Computed values

HCl/Si(100) at a coverage of 6.8 HCl per nm² (starting from the clean p(2×2) buckled-dimer surface), recoil ejection of Si2HCl3 from the surface, kick along the outward normal to the group Si2HCl3 as a whole, which has 2 Si-Si bonds to the surface and whose Si lies 3.16 Å below the highest atom, 1.18 nm² cell at 0 K, one trajectory after a recoil of 23.22 eV; r2SCAN molecular dynamics; rise of the Si2HCl3 (at 9.87 fs) 0.510 Å; rise of the Si2HCl3 (at 20.24 fs) 1.04 Å; rise of the Si2HCl3 (at 30.69 fs) 1.54 Å; rise of the Si2HCl3 (at 41.23 fs) 2.03 Å; rise of the Si2HCl3 (at 51.91 fs) 2.50 Å; rise of the Si2HCl3 (at 64.59 fs) 3.05 Å